compound  symmetry  method  shear elastic modulus [GPa]  modulus of elasticity [GPa]
Te3SeO12  R-3  r2SCAN+rVV10  125  282